First-principles data

With CCSD(T)//ωB97X-D3(BJ), we obtain for the gas-phase dissociative ionization e⁻ + AlH3(OH2) → AlH2(OH2) + H⁺ + 2 e⁻ (remark: not checked against measurements) a thermochemical reaction threshold ΔE(0 K) of 17.33 eV.
With RPBE//r2SCAN+rVV10, we obtain for the etch step (*Si)SiH3 + *Si-H → *Si-*Si + SiH4(g), where the two that stay were already bonded before the step (SiH4 leaving, with a neighbour's H; once the site has reacted with 2 H2) on dimer-reconstructed Si(100)-(2×1) surface with each dimer atom capped by one H (A = 1.18 nm² per surface cell) (remark: not checked against measurements) a reaction energy to the separated products, at the best site found of 0.73 eV and a ΔEr for forming the adsorbed products, before they desorb of 1.31 eV.
With RPBE//rev-vdW-DF2, we obtain for cyclo[C(CHCH₃)CHCHCHCH]* → cyclo[C(CHCH₂)CHCHCHCH]* + H* on Ru(0001) a transition-state energy relative to the adsorbed reactant of 0.69 eV and a TS energy vs. gas-phase reactant of -1.05 eV.
With dielectric-dependent range-separated hybrid r2SCAN, we obtain for carbon substituting for selenium in a free-standing 2H Janus WSSe single layer a most stable charge state for EF at midgap of 0.00 e, a q_max (stable charge states) of 0.00 e and a lower limit of the stable charge-state range of -1 e.
With ωB97X-D3(BJ), we obtain for gaseous In(NMe2)3 (name: tris(dimethylamido)indium) an indium–nitrogen distance (centre to ligand) of 2.009 Å and a N-In-N bond angle of 120 °.
With ωB97M-V/SMD//B3LYP-D4, we obtain for the cleavage of the Si–Si bond in the Si cluster model SiF₃-Si(SiH₃)₃ by aqueous OH⁻ (associative attack at 1 molar etchant, with 3 more water molecules included explicitly) (remark: this method missed its lab check; no saddle was found, so a constrained structure stands in for it; in ωB97M-V/SMD it lies below a neighboring minimum, so is no barrier from that side) an activation free energy ΔG‡ from the isolated reactants to TS1 at 25 °C (H transfer with formation of the Si-O bond) of 32.6 kJ/mol.
With r2SCAN+rVV10, we obtain for dicobalt hexacarbonyl tert-butylacetylene adsorbed on 4H-SiC(0001), with one H on each top Si atom (molecularly adsorbed at 0.64 per nm²) a shortest nonbonded H···H distance between adsorbate and surface of 2.16 Å.
With scalar-relativistic ωB97M-V, we obtain for the Se–Sr pair (neutral atoms, isolated) (most stable electronic state found within the spin-unrestricted approach) (remark: unlike r2SCAN's) a net number of unpaired spins at a separation of 1.3 Å of 0.00.
With r2SCAN+rVV10, we obtain for Lu-doped wurtzite AlN with Lu on 8.33% of cation sites ((0001) layer biaxially strained by +1%, one Al₄₄Lu₄N₄₈ quasirandom cell, no configurational averaging) (remark: this method missed its lab check) an ε∞ perpendicular to c of 4.44 and an electronic dielectric constant along [0001] of 4.62.
Calculations on an O atom (bonded to 3 In and 1 Zn at 2.10 to 2.24 Å) in amorphous In-Ga-Zn oxide (In:Ga:Zn = 3:1:1) (defect-free, quenched sample 3) with r2SCAN (remark: such values missed their lab check; a learned potential made the glass) yield an oxygen-17 quadrupolar coupling C_Q of 2.89 MHz and an EFG asymmetry parameter η of 0.57.
Calculations on an O atom (neighbours Zn at 1.86 Å (which has 3 O), In at 2.19 Å (5 O), In at 2.28 Å (5 O), In at 2.47 Å (6 O); 3.86 Å from the defect) at an O vacancy (charge 0; the missing O was bonded to 3 In and 1 Ga; nearest metals In at 1.5 Å, In at 1.9 Å, Ga at 2.4 Å, In at 2.8 Å and Zn at 3.2 Å) in amorphous indium gallium zinc oxide with an atomic ratio of In:Ga:Zn = 2:1:1 (1 eV line broadening, absolute energy scale set by the measured peak of ZnO) with r2SCAN with half a core hole (remark: not checked against measurements; a learned potential made the glass; includes a lasting rearrangement of the glass) yield an O K-edge absorption intensity at the top of peak 1 of 2 (as a cross section) of 1.41 Mb and a σ_abs at O K-edge peak 2 of 2 of 0.92 Mb.
Calculations on polar o-HfO₂ with 6.25% of the cations replaced by Al and 1.56% of the O sites left vacant as compensation ((001) layer biaxially strained by 0%, one Hf₃₀Al₂O₆₃ quasirandom cell, no configurational averaging) with r2SCAN+rVV10 yield an average AIM (Bader) charge of Al of 2.59 e, an average AIM (Bader) charge of Hf of 2.73 e and an average AIM (Bader) charge of O of -1.38 e.